| crystal | symmetry | functional | softest optical mode frequency at q = 0 (negative if unstable) [cm^-1] |
|---|---|---|---|
| Sc4AgAl3 | Pmmm | PET-OMAD-S (machine-learned potential) | 21.82 |